Simulation summary

orthorhombic MgZn3Te2SSe (space group No. 38)
functional: DFT (r2SCAN)
mean high-frequency relative permittivity: 6.343
polarization-averaged long-wavelength refractive index: 2.518

beta-zirconium monosilicide
functional: hybrid DFT (HSE06)
remark: doubtful: it includes the strain energy of another functional's geometry
formation energy: -1.03 eV per atom
experimental value: ZrSi (phase not stated): formation enthalpy -159 kJ/mol

Nb2IrPt5 (space group I4/mmm)
functional: DFT-PBEsol
cell volume per atom: 15.3 Å^3/atom

orthorhombic Ge3Si (space group No. 51)
functional: DFT (LDA)
cell volume per atom: 21.2 Å^3/atom

tetragonal Co4Zn (space group No. 87), at 16 GPa
functional: DFT (r2SCAN)
frequency of the lowest Γ-point optical mode (negative values denote imaginary frequencies): 211.3 cm⁻¹

tetragonal Al3As2Sb (space group No. 119)
functional: DFT (LDA)
remark: doubtful
electron effective mass m*: 0.33 mₑ

rhombohedral TiV2C2 (space group No. 166)
functional: TM
formation energy: -0.72 eV per atom

orthorhombic YSn (space group No. 63)
functional: DFT (LDA)
DOS within ~0.2 eV of EF: 0.542 states/eV per atom
⟨vF⟩: 4.647 10⁵ m/s

cubic cuprous nitride (space group No. 221), -1.5% uniaxial deformation along [111]
functional: hybrid DFT (HSE06)
frequency of the lowest Γ-point optical mode (negative values denote imaginary frequencies): 103.4 cm⁻¹

zinc-blende InP (space group F-43m), -2.25% biaxial strain in the (110) plane
functional: PET-MAD-S 1.6 (machine-learned potential)
κl,avg (300 K): 68.18 W/(m·K)
mean κ_lat of the monoisotopic crystal at room temperature: 68.92 W/(m·K)
experimental value: unstrained InP (cubic, F-43m): thermal conductivity 70 W/(m K)

hexagonal potassium dichloroiodate(I) (space group No. 194)
functional: r²SCAN+D3(BJ)-ATM
harmonic mean of the directional hole effective masses: 1.785 mₑ

CsCl-type CoFe
functional: RPA@PBEsol
remark: doubtful: it includes the strain energy of another functional's geometry
formation energy: -0.14 eV per atom

cubic Rb2CsIrO6 (space group No. 225)
functional: DFT-PBEsol
formation energy: -0.99 eV per atom

orthorhombic gallium monosulfide (space group No. 58), +2% uniaxial deformation along [100]
functional: DFT (r2SCAN)
remark: without LO-TO splitting
maximum zone-center phonon frequency (no LO-TO splitting): 398 cm⁻¹
experimental value: unstrained GaS (β, P63/mmc): highest zone-centre phonon 360.7 cm⁻¹ (298 K, A1g mode, Raman)

Rb2MgSiS4 (space group I-42m)
functional: r²SCAN+D3(BJ)-ATM+SOC
harmonic mean of the directional hole effective masses: 1.668 mₑ

tetragonal Rb2SrIn (space group No. 123)
functional: hybrid DFT (HSE06)
frequency of the lowest Γ-point optical mode (negative values denote imaginary frequencies): 27.12 cm⁻¹

Zn2SnSiO6 (space group R3), +2.4% biaxial strain in the (11-20) plane
functional: DFT-PBEsol
static dielectric constant ε0: 19.9

orthorhombic NbMo3 (space group No. 71)
functional: DFT (LDA)
remark: without LO-TO splitting
maximum zone-center phonon frequency (no LO-TO splitting): 275 cm⁻¹

rhombohedral Ta3Mn2 (space group No. 166)
functional: DFT (r2SCAN)
calculated Eg: 0.00 eV

monoclinic PdNb2S6 (space group No. 12)
functional: r²SCAN+rVV10
DOS within ~0.2 eV of EF: 0.142 states/eV per atom

InGaS2Te (space group Cc)
functional: PET-MAD-S 1.6 (machine-learned potential)
VRH shear modulus G: 15.80 GPa
polycrystalline Young's modulus (Hill): 38.86 GPa
Γ-point frequency of the computational cell's topmost phonon branch: 360.6 cm⁻¹
E_mix (ref. Ga2S2Te and In2S2Te, both I41md): 0.325 meV per atom
Poisson's ratio (Voigt–Reuss–Hill average): 0.230
isotropic aggregate VP: 3.223 km/s

tetragonal AgCu4 (space group No. 87)
functional: DFT (r2SCAN)
formation energy: 0.08 eV per atom

orthorhombic NbMo2 (space group No. 63), at 6 GPa
functional: SevenNet-l3i5 (machine-learned potential)
frequency of the lowest Γ-point optical mode (negative values denote imaginary frequencies): 121.5 cm⁻¹

In3GaSbAs3 (space group R3m)
functional: MACE-MPA-0 (machine-learned potential)
frequency of the lowest Γ-point optical mode (negative values denote imaginary frequencies): 33.15 cm⁻¹

monoclinic SnSi7 (space group No. 8), ε_biax = +1.6% in the (001) plane, all other strains zero
functional: GFN1-xTB (tight binding)
remark: without LO-TO splitting
maximum zone-center phonon frequency (no LO-TO splitting): 446 cm⁻¹

monoclinic KAgO2 (space group No. 15)
functional: TM
formation energy: -0.71 eV per atom

tetragonal Ba2MnZn2P2O2 (space group No. 139)
functional: PET-OMat-S (machine-learned potential)
cell volume per atom: 19.3 Å^3/atom

zinc blende SiGe, +2.4% uniaxial deformation along [001]
functional: DFT (LDA)
energy relative to the unstrained structure: 4.286 meV per atom
uniaxial normal stress (compression negative): 2.803 GPa

tetragonal LaAu4 (space group No. 139)
functional: mBEEF
DOS within ~0.4 eV of EF: 0.372 states/eV per atom

CaGe2Ir2 (space group I4/mmm)
functional: DFT (r2SCAN)
mass density: 10.22 g/cm³
average nearest-neighbor distance: 2.638 Å
unit-cell edge length a: 4.285 Å
cell length c: 10.08 Å
Ge-site bond length averaged over the 4 nearest neighbours: 2.475 Å

BaSrSi4 (space group C2221)
functional: DFT-PBEsol
VRH shear modulus G: 34.66 GPa
polycrystalline Young's modulus (Hill): 87.29 GPa
Γ-point frequency of the computational cell's topmost phonon branch: 405.0 cm⁻¹
E_mix (ref. BaSi2 and SrSi2, both P4332): 0.412 meV per atom
Poisson's ratio (Voigt–Reuss–Hill average): 0.259
isotropic aggregate VP: 5.206 km/s

tetragonal TaMoN (space group No. 129)
functional: MACE-MPA-0 (machine-learned potential)
remark: without LO-TO splitting
maximum zone-center phonon frequency (no LO-TO splitting): 380 cm⁻¹